Simulation summary

When K14TlY10Sc5S30 (C2, #5) is calculated with r2SCAN, the mass density is 3.14 g/cm3, the energy above the convex hull of competing phases is 8 meV/atom and the energy of cohesion is 4.83 eV per atom.
We ran HSE06 on 4H-zinc(II) sulfide (temperature: 300) and found that its lattice thermal conductivity (LTC) along the highest-LTC direction, HSE06-BTE, 300 K is 30.61 W/mK, its Tr(κL)/3 of the isotope-pure crystal at 300 K from the phonon Boltzmann equation with HSE06 is 32.48 W/mK, its fractional four-phonon scattering rate Γ4/Γ_tot of heat-carrying phonons at 300 K from the HSE06 Boltzmann transport equation (BTE) is 17.0 %, its phonon MFP at 50% of cumulative κL at 300 K from the HSE06 Boltzmann transport equation is 338.0 nm, its lattice thermal conductivity κa at 300 K (Boltzmann transport, HSE06 hybrid functional) is 30.61 W/mK and its phononic thermal conductivity κph parallel to the crystallographic b axis at 300 K from the BTE at the HSE06 level is 30.61 W/mK. When ZnS (wurtzite, P63mc) is measured, the thermal conductivity is 27 W/(m K) (in the basal plane).
When FeRuP8 (P-1, #2) is calculated with r2SCAN, the formation energy per atom is -0.40 eV per atom.
We ran r2SCAN on SnTaO3N (Cm, #8) and found that its net magnetization is 0.00 μB/atom.
We ran HSE06 on SnTa2MoSe3S3 (P3m1) and found that its calculated E_gap is 0.00 eV.
When Ba8Sc3Sb5O24 (Pm-3m) (gap: G0W0) is calculated with the Bethe-Salpeter equation (on r2SCAN's bands, from G0W0's gap), the calculated excitation energy of the lowest bright exciton (using the G0W0 quasiparticle gap) is 3.19 eV.
When BiCuSn2Se4 (R3m, #160) is calculated with r2SCAN, the mass density is 6.60 g/cm3, the energy above the convex hull of competing phases is 56 meV/atom and the energy of cohesion is 3.20 eV per atom.
We ran r2SCAN+rVV10 on AlGeAs (Imm2, #44) and found that its formation energy per atom is -0.30 eV per atom.
When Ca2LaNdO4 (Imma, #74) is calculated with r2SCAN, the formation energy per atom is -3.04 eV per atom.
We ran r2SCAN on monoclinic magnesium pyroborate and found that its mass density is 2.92 g/cm3, its energy above the convex hull of competing phases is -17 meV/atom and its energy of cohesion is 6.18 eV per atom. Experiment gives it a density of 2.91 g/cm³ (suanite, measured specific gravity).
When KCuIn2O4 (P-3m1, #164) (temperature: 300, grain: 50) is calculated with Boltzmann equation in the hybrid HSE06, the HSE06-BTE ⟨κl⟩ at 300 K is 9.47 W/mK, the lattice thermal conductivity along the least conductive direction at 300 K (BTE, HSE06) is 6.34 W/mK, the κL anisotropy (max/min) at 300 K from the HSE06 phonon BTE is 1.74, the mean relative phonon linewidth at 300 K (BTE, HSE06) is 1.79 %, the off-diagonal fraction κOD/κL at 300 K from phonon Boltzmann transport at the HSE06 level is 2.16 % and the directionally averaged HSE06 κL at 300 K with 50 nm grains is 5.4 W/mK.
We ran HSE06+D3 on Cd2Sn2Sb3As (C2, #5) and found that its net magnetization is 0.00 μB/atom.